At the LDA level, InGaS<sub>2</sub> [P2<sub>1</sub>/m] (under biaxial strain of +0.8% in the (010) plane) shows an energy relative to the unstrained structure of 0.372 meV atom⁻¹ and a half-trace of the in-plane stress tensor (compression negative) of 0.389 GPa.
According to r2SCAN+D3(BJ), ilmenite-type MgGeO<sub>3</sub> (uniaxially strained by -1% along [0001]) has an energy relative to the unstrained structure of 0.873 meV atom⁻¹ and a uniaxial stress σ (positive in tension) of -2.918 GPa.
According to rVV10, InSiTe<sub>3</sub> [P-31m] ((0001) biaxial strain, ε<sub>∥</sub> = +2.4%, ε<sub>⊥</sub> = 0) has an energy relative to the unstrained structure of 10.17 meV atom⁻¹ and a half-trace of the in-plane stress tensor (compression negative) of 2.001 GPa.
According to PBEsol, LaInTe<sub>2</sub> [R3m] ([11-20] axis strained by +2%, remaining dimensions unchanged) has an energy relative to the unstrained structure of 1.871 meV atom⁻¹ and a uniaxial stress σ (positive in tension) of 0.832 GPa.
At the r2SCAN+rVV10 level, Ca3Tl3SeS2Cl3 [Cm] (+2% uniaxial strain along [100], other dimensions held) shows an energy relative to the unstrained structure of 1.822 meV atom⁻¹ and a uniaxial stress σ (positive in tension) of 1.032 GPa.
At the PBEsol level, In4AlGaN6 [Pm] (+2% uniaxial strain along [100]) shows an energy relative to the unstrained structure of 3.142 meV atom⁻¹ and a uniaxial stress σ (positive in tension) of 3.693 GPa.
According to PBEsol, ZrO2 [Pca21] (+0.5% biaxial strain in the (010) plane) has an energy relative to the unstrained structure of 0.660 meV atom⁻¹ and a half-trace of the in-plane stress tensor (compression negative) of 1.861 GPa.
According to EAM (force field), TaW<sub>3</sub>Mo<sub>4</sub> [Pmmm] (under biaxial strain of +0.75% in the (100) plane) has an energy relative to the unstrained structure of 2.662 meV atom⁻¹ and a half-trace of the in-plane stress tensor (compression negative) of 3.517 GPa.
According to HSE12s, AgCuZnGeTe<sub>4</sub> [I-4] (under biaxial strain of +1.5% in the (001) plane) has an energy relative to the unstrained structure of 2.351 meV atom⁻¹ and a half-trace of the in-plane stress tensor (compression negative) of 0.845 GPa.
According to MACE-MPA-0 (machine-learned potential), Ti6Nb4CoPd [I4/mmm] (+1% biaxial strain in the (110) plane) has an energy relative to the unstrained structure of 0.661 meV atom⁻¹ and a half-trace of the in-plane stress tensor (compression negative) of 0.640 GPa.
According to PET-OMat-S (machine-learned potential), Ti<sub>2</sub>AlC [R-3m] (under biaxial strain of -0.5% in the (11-20) plane) has an energy relative to the unstrained structure of 0.671 meV atom⁻¹ and a half-trace of the in-plane stress tensor (compression negative) of -1.538 GPa.
At the PET-MAD-S 1.6 (machine-learned potential) level, FrNa<sub>2</sub>AsS<sub>4</sub> [I-42m] ((100) biaxial strain, ε<sub>∥</sub> = +2.25%, ε<sub>⊥</sub> = 0) shows an energy relative to the unstrained structure of 4.579 meV atom⁻¹ and a half-trace of the in-plane stress tensor (compression negative) of 1.047 GPa.
According to PBEsol, Mg<sub>4</sub>Zn<sub>3</sub>O<sub>7</sub> [I4/mmm] (under biaxial strain of -4.5% in the (001) plane) has an energy relative to the unstrained structure of 43.76 meV atom⁻¹ and a half-trace of the in-plane stress tensor (compression negative) of -17.99 GPa.
According to PET-OMAD-S (machine-learned potential), In<sub>4</sub>Al<sub>3</sub>P<sub>6</sub>Sb [Cm] (applied [001]–[010] shear of +3%) has an energy relative to the unstrained structure of 2.588 meV atom⁻¹ and a shear stress τ of 1.149 GPa.
According to PBEsol, SrCu<sub>2</sub>O<sub>2</sub> [I4<sub>1</sub>/amd] ([001] axis strained by +2%, remaining dimensions unchanged) has an energy relative to the unstrained structure of 3.592 meV atom⁻¹ and a uniaxial stress σ (positive in tension) of 3.861 GPa.
According to SevenNet-0 (machine-learned potential), BaSr<sub>3</sub>Zn<sub>2</sub> [P4mm] (uniaxially strained by -1% along [001]) has an energy relative to the unstrained structure of 0.325 meV atom⁻¹ and a uniaxial stress σ (positive in tension) of -0.261 GPa.
According to r2SCAN+rVV10+SOC, Sr3PbO4 [Amm2] (+4.5% biaxial strain in the (100) plane, other dimensions held) has an energy relative to the unstrained structure of 37.99 meV atom⁻¹ and a half-trace of the in-plane stress tensor (compression negative) of 6.775 GPa.
At the optB88-vdW level, Pb<sub>3</sub>SnSeTe<sub>3</sub> [P4/mmm] (under biaxial strain of +1% in the (001) plane) shows an energy relative to the unstrained structure of 2.395 meV atom⁻¹ and a half-trace of the in-plane stress tensor (compression negative) of 1.078 GPa.
At the PBEsol level, Cd2MgSeSTe [Cm] (+3% biaxial strain in the (001) plane, other dimensions held) shows an energy relative to the unstrained structure of 16.01 meV atom⁻¹ and a half-trace of the in-plane stress tensor (compression negative) of 2.847 GPa.
According to vdW-DF-C09, BaTiP<sub>2</sub>S<sub>8</sub> [P-3] (under biaxial strain of +4.5% in the (0001) plane) has an energy relative to the unstrained structure of 25.30 meV atom⁻¹ and a half-trace of the in-plane stress tensor (compression negative) of 3.909 GPa.
At the r2SCAN+SOC level, velikite (Cu<sub>2</sub>HgSnS<sub>4</sub>) ([110] axis strained by +2%, remaining dimensions unchanged) shows an energy relative to the unstrained structure of 3.007 meV atom⁻¹ and a uniaxial stress σ (positive in tension) of 2.239 GPa.
At the rigid-ion Morse (force field) level, rutile GeO<sub>2</sub> (applied [001]–[100] shear of +3.6%) shows an energy relative to the unstrained structure of 6.426 meV atom⁻¹ and a shear stress τ of 6.076 GPa.
According to PBEsol, Be2PN3 [Cmc21] (+0.75% uniaxial strain along [001]) has an energy relative to the unstrained structure of 0.734 meV atom⁻¹ and a uniaxial stress σ (positive in tension) of 4.012 GPa.
At the vdW-DF level, ScAl3N4 [R3m] (+0.75% biaxial strain in the (0001) plane) shows an energy relative to the unstrained structure of 1.567 meV atom⁻¹ and a half-trace of the in-plane stress tensor (compression negative) of 2.776 GPa.